Computed values

At the DFT-PBE level, Mn3TiO6 (manganese titanium oxide) in R3 shows a density of 4.89 g/cm³, an energy above competing phases of 33 meV/atom and a cohesive energy of 5.58 eV/atom. According to DFT (r2SCAN), α-LiAlO2 in R-3m has a density of 3.43 g/cm³ and an energy above competing phases of -86 meV/atom. Measurements on it find a density of 3.4 g/cm³ (α, theoretical density). At the DFT (r2SCAN) level, BeTlSb (beryllium thallium antimonide) in P-6m2 shows a density of 7.05 g/cm³, a cohesive energy of 2.73 eV/atom and a states at Fermi level of 0.097 per eV per atom. At the DFT (r2SCAN) level, the Th-Ru-Pt-Al compound Th3RuPt2Al3 in P-62m shows a density of 11.12 g/cm³, an energy above competing phases of 1 meV/atom, a cohesive energy of 6.13 eV/atom and a states at Fermi level of 0.64 per eV per atom. According to DFT (r2SCAN), CeMgF6 (cerium magnesium fluoride) in Fm-3m has a density of 3.24 g/cm³, an energy above competing phases of 40 meV/atom and a cohesive energy of 5.26 eV/atom. According to DFT (r2SCAN), PtIrO4 in Cmmm has a density of 11.56 g/cm³, a cohesive energy of 4.79 eV/atom and a states at Fermi level of 0.33 per eV per atom. According to DFT-PBE, the Ta-Re-Ru-Os compound Ta5ReRu2Os2 in R-3m (non-spin-polarized) has a density of 17.16 g/cm³, a cohesive energy of 8.19 eV/atom and a states at Fermi level of 0.74 per eV per atom. According to DFT-PBE, La2CuPO2 in P63/mmc has a density of 6.20 g/cm³, an energy above competing phases of -53 meV/atom and a cohesive energy of 5.97 eV/atom. According to r2SCAN+rVV10, CoS (cobalt sulfide) in P4/nmm has a density of 4.82 g/cm³, a cohesive energy of 4.39 eV/atom and a states at Fermi level of 0.534 per eV per atom. When CoS (P63/mmc) is measured, the cohesive energy is 4.1 eV per atom. When CoS (phase not stated) is measured, the density is 5.45 g/cm³ (described as amorphous powder). According to DFT-PBE, CaAlH5 (calcium aluminum hydride) in C2/c has a density of 1.44 g/cm³, an energy above competing phases of 54 meV/atom and a cohesive energy of 2.62 eV/atom. At the DFT (r2SCAN) level, zircon-type HfSiO4 shows a density of 6.95 g/cm³, an energy above competing phases of -40 meV/atom and a cohesive energy of 7.18 eV/atom. In the lab, it shows a density of 6.976 g/cm³ (hafnon, zircon type, from X-ray cell). According to r2SCAN+rVV10, KMo3Te3 (potassium molybdenum telluride) in P63/m has a density of 6.38 g/cm³, an energy above competing phases of -78 meV/atom and a cohesive energy of 4.35 eV/atom. At the DFT (r2SCAN) level, Tl2PdCl6 (thallium palladium chloride) in Fm-3m shows a density of 5.11 g/cm³, an energy above competing phases of -28 meV/atom and a cohesive energy of 2.71 eV/atom. At the r2SCAN+rVV10 level, cinnabar-type HgSe shows a density of 8.89 g/cm³, an energy above competing phases of -157 meV/atom and a cohesive energy of 1.98 eV/atom. In experiments on HgSe (F-43m), the cohesive energy is 1.78 eV per atom (heats of formation). In experiments on HgSe (sphalerite, F-43m), the density is 8.25 g/cm³. At the DFT (r2SCAN) level, LiTiB4 in P6/mmm shows a density of 3.05 g/cm³, an energy above competing phases of 114 meV/atom, a cohesive energy of 5.74 eV/atom and a states at Fermi level of 0.18 per eV per atom. At the DFT (r2SCAN) level, SrCo2H7 in Cmmm shows a density of 4.34 g/cm³, an energy above competing phases of 174 meV/atom, a cohesive energy of 2.84 eV/atom and a states at Fermi level of 0.12 per eV per atom. According to DFT-PBE, K2PdO3 (potassium palladium oxide) in C2/m has a density of 4.41 g/cm³, an energy above competing phases of 114 meV/atom and a cohesive energy of 3.35 eV/atom. When K2PdO3 (orthorhombic) is measured, the density is 3.6 g/cm³ (single crystal, X-ray density, X-ray diffraction). At the DFT-PBE level, the Zr-Ti compound ZrTi2 in P63/mmc shows a density of 5.30 g/cm³, a cohesive energy of 5.46 eV/atom and a states at Fermi level of 1.84 per eV per atom. According to r2SCAN+rVV10, KMg4AsP2 in R-3m has a density of 2.40 g/cm³, an energy above competing phases of 36 meV/atom and a cohesive energy of 3.08 eV/atom. According to DFT (r2SCAN), Na4CuCoS4 (sodium copper cobalt sulfide) in I222 has a density of 2.87 g/cm³, an energy above competing phases of 27 meV/atom and a cohesive energy of 3.41 eV/atom. At the DFT (r2SCAN) level, Zr4BeP (zirconium beryllium phosphide) in I422 shows a density of 6.10 g/cm³, a cohesive energy of 5.69 eV/atom and a states at Fermi level of 0.89 per eV per atom. At the DFT (r2SCAN) level, YAsOSe2 in P2/c shows a density of 5.09 g/cm³ and a cohesive energy of 4.75 eV/atom. At the r2SCAN+rVV10 level, Be7SiB2C2 in P-4m2 shows a density of 2.48 g/cm³ and a cohesive energy of 5.13 eV/atom. At the DFT (r2SCAN) level, the La-Pd-Pt compound LaPd3Pt2 in Amm2 shows a density of 12.67 g/cm³, a cohesive energy of 5.29 eV/atom and a states at Fermi level of 0.77 per eV per atom.